Computed values

- the gas-phase dissociative ionization e⁻ + BMe(NH2)2 → BMe(NH2) + NH2⁺ + 2 e⁻: ωB97M-V//ωB97X-D3(BJ) (remark: not checked against measurements) 0 K thermochemical threshold energy 16.63 eV
- gas-phase dissociative electron attachment e⁻ + MoCp2Br → MoCp2 + Br⁻: ωB97M-V//ωB97X-D3(BJ) (remark: not checked against measurements) 0 K thermochemical threshold energy -0.36 eV
- reaction Si(O)HBr(g) + e⁻ → Si(O)H⁺(g, rearranged) + Br⁻(g) + e⁻: B2GP-PLYP-D3(BJ)//ωB97X-D3(BJ) (remark: not checked against measurements) 0 K thermochemical threshold energy 6.77 eV
- gas-phase ion-pair formation e⁻ + SiF2(OMe) → SiF(OMe)⁺ + F⁻ + e⁻: B2GP-PLYP-D3(BJ)//ωB97X-D3(BJ) (remark: not checked against measurements) 0 K thermochemical threshold energy 10.54 eV
- gas-phase dissociative ionization e⁻ + Hdmpd → (CH3)2CCHCCH2⁺ + CH3 + 2 e⁻, parent molecule: 2,4-dimethyl-1,3-pentadiene: ωB97M-V//ωB97X-D3(BJ) 0 K thermochemical threshold energy 10.18 eV
- gas-phase dissociative electron attachment e⁻ + Zr(OEt)4 → Zr(OEt)3 + OEt⁻: r²SCAN-D4//ωB97X-D3(BJ) (remark: not checked against measurements) 0 K thermochemical threshold energy 3.09 eV
- polar dissociation of an isolated RhBr(CO)$_3$ molecule to Rh(CO)$_3$⁺ and Br⁻ by electron impact: PBE0-D3(BJ)//ωB97X-D3(BJ) (remark: not checked against measurements) 0 K thermochemical threshold energy 7.44 eV
- gas-phase dissociative ionization e⁻ + SiPhF3 → SiF3 + Ph⁺ + 2 e⁻: r²SCAN-D4//ωB97X-D3(BJ) (remark: not checked against measurements) 0 K thermochemical threshold energy 12.60 eV
- OH⁻ + AlCl(OH) fragmentation channel in DEA to gaseous AlCl(OH)$_2$: PBE0-D3(BJ)//ωB97X-D3(BJ) (remark: not checked against measurements) 0 K thermochemical threshold energy 3.64 eV
- gas-phase dissociative electron attachment e⁻ + SiMe3(nPr) → SiMe2(nPr)⁻ + CH3: ωB97M-V//ωB97X-D3(BJ) (remark: not checked against measurements) 0 K thermochemical threshold energy 3.02 eV
- gas-phase dissociative ionization e⁻ + SeEtCl → SeCl⁺ + C2H5 + 2 e⁻: ωB97M-V//ωB97X-D3(BJ) (remark: not checked against measurements) 0 K thermochemical threshold energy 11.90 eV
- gas-phase dissociative electron attachment e⁻ + Se(NH2)(OiPr) → Se(OiPr)⁻ + NH2: PBE0-D3(BJ)//ωB97X-D3(BJ) (remark: not checked against measurements) 0 K thermochemical threshold energy 0.78 eV
- gas-phase ion-pair formation e⁻ + CuH(acac) → CuH⁺ + acac⁻ + e⁻, acac: acetylacetonato: r²SCAN-D4//ωB97X-D3(BJ) (remark: not checked against measurements) 0 K thermochemical threshold energy 9.68 eV
- the gas-phase dissociative ionization e⁻ + ZnEt(OtBu) → Zn(OtBu)⁺ + C2H5 + 2 e⁻: B2GP-PLYP-D3(BJ)//ωB97X-D3(BJ) (remark: not checked against measurements) 0 K thermochemical threshold energy 10.89 eV
- gas-phase dissociative ionization e⁻ + RhCp(CO)(PF3) → RhCp(PF3) + CO⁺ + 2 e⁻: PBE0-D3(BJ)//ωB97X-D3(BJ) (remark: not checked against measurements; a ground state's spin is unsure) 0 K thermochemical threshold energy 16.52 eV
- the gas-phase dissociative electron attachment e⁻ + Si(NH2)(OMe) → Si(OMe) + NH2⁻: r²SCAN-D4//ωB97X-D3(BJ) (remark: not checked against measurements) 0 K thermochemical threshold energy 3.73 eV
- process CoOCl(g) + e⁻ → CoCl(g) + O⁺(g) + 2e⁻: ωB97M-V//ωB97X-D3(BJ) (remark: not checked against measurements; unsure, as CCSD(T) disagrees) 0 K thermochemical threshold energy 17.65 eV
- reaction WOI(g) + e⁻ → WO⁺(g) + I(g) + 2e⁻: PBE0-D3(BJ)//ωB97X-D3(BJ) (remark: not checked against measurements) 0 K thermochemical threshold energy 11.10 eV
- PF$_3$⁺ + Rh(PF$_3$) + 2e⁻ fragmentation channel of gas-phase Rh(PF$_3$)$_2$ under electron impact: ωB97M-V//ωB97X-D3(BJ) (remark: not checked against measurements) 0 K thermochemical threshold energy 12.69 eV
- the gas-phase dissociative ionization e⁻ + IrOF3 → IrF3⁺ + O + 2 e⁻: B2GP-PLYP-D3(BJ)//ωB97X-D3(BJ) (remark: not checked against measurements; includes a large, rough spin-orbit shift; a ground state's spin is unsure) 0 K thermochemical threshold energy 15.10 eV
- gas-phase dissociative ionization e⁻ + Hacac → CH3C(CH)OH⁺ (rearranged) + CH3CO + 2 e⁻, parent molecule: acetylacetone (enol): r²SCAN-D4//ωB97X-D3(BJ) 0 K thermochemical threshold energy 11.79 eV
- OH⁺ + C(OH) + 2e⁻ fragmentation channel of gas-phase C(OH)$_2$ under electron impact: r²SCAN-D4//ωB97X-D3(BJ) (remark: not checked against measurements) 0 K thermochemical threshold energy 17.51 eV
- the gas-phase dissociative ionization e⁻ + NCO → CN⁺ + O + 2 e⁻, parent molecule: the neutral radical of the isocyanato ligand: CCSD(T)//ωB97X-D3(BJ) (remark: not checked against measurements) 0 K thermochemical threshold energy 19.68 eV
- IrOCl⁻ + O dissociation channel of electron attachment to an isolated IrO$_2$Cl molecule: PBE0-D3(BJ)//ωB97X-D3(BJ) (remark: not checked against measurements; a ground state's spin is unsure) 0 K thermochemical threshold energy 2.11 eV
- gas-phase ion-pair formation e⁻ + FeCpMe(CO) → FeMe(CO)⁺ + Cp⁻ + e⁻: ωB97M-V//ωB97X-D3(BJ) (remark: not checked against measurements) 0 K thermochemical threshold energy 8.45 eV
- gas-phase dissociative electron attachment e⁻ + Mo(allyl)3 → Mo(allyl)2⁻ + allyl: r²SCAN-D4//ωB97X-D3(BJ) (remark: not checked against measurements; a ground state's spin is unsure) 0 K thermochemical threshold energy 1.70 eV
- reaction HCOCl(g) + e⁻ → CHCl⁺(g) + O(g) + 2e⁻: PBE0-D3(BJ)//ωB97X-D3(BJ) (remark: not checked against measurements) 0 K thermochemical threshold energy 16.83 eV
- gas-phase dissociative electron attachment e⁻ + Ge(allyl)2 → Ge(allyl) + allyl⁻: r²SCAN-D4//ωB97X-D3(BJ) (remark: not checked against measurements) 0 K thermochemical threshold energy 1.44 eV
- the gas-phase dissociative electron attachment e⁻ + MoF3Cl → MoF2Cl + F⁻: ωB97M-V//ωB97X-D3(BJ) (remark: not checked against measurements) 0 K thermochemical threshold energy 1.20 eV
- the gas-phase dissociative ionization e⁻ + Nb(O)Me2 → NbMe2⁺ + O + 2 e⁻: B2GP-PLYP-D3(BJ)//ωB97X-D3(BJ) (remark: not checked against measurements) 0 K thermochemical threshold energy 14.55 eV
- gas-phase dissociative ionization e⁻ + SiCl2(thf) → SiCl(thf)⁺ + Cl + 2 e⁻, thf: tetrahydrofuran: ωB97M-V//ωB97X-D3(BJ) (remark: not checked against measurements) 0 K thermochemical threshold energy 10.01 eV
- Cl⁻ + Ni channel in DEA to gaseous NiCl: B2GP-PLYP-D3(BJ)//ωB97X-D3(BJ) (remark: not checked against measurements; the double hybrid and the other functionals disagree; spin-contaminated; an electronic state is unsure) 0 K thermochemical threshold energy -0.68 eV